(Mg, Sb) co-doped anatase TiO₂ (1 Mg_Ti + 2 Sb_Ti in 8 f.u.), most stable configuration found, fully relaxed cell, P2 symmetry, ideal anatase axes with a ≤ b / DFT-PBEsol (remark: not checked against measurements; includes local shifts around the defects) / average Ti polar off-centering along a: 0.010 Å / polar displacement parallel to b averaged over titanium sites: 0.010 Å / mean polar off-centring of titanium along the c axis: 0.000 Å / ionic polarisation (point-charge model, formal valences): 1.3 μC/cm²
a (001) superlattice of perovskite SrTiO3 and BaTiO3, 1 and 3 cation planes in turn, stress-free, space group Cm, pseudocubic axes a ≤ b / DFT (LDA) (remark: not checked against measurements; omits the quantum motion that keeps real SrTiO3 non-polar) / average Ti polar off-centering along a: 0.065 Å / polar displacement parallel to b averaged over titanium sites: 0.065 Å / mean polar off-centring of titanium along the c axis: 0.064 Å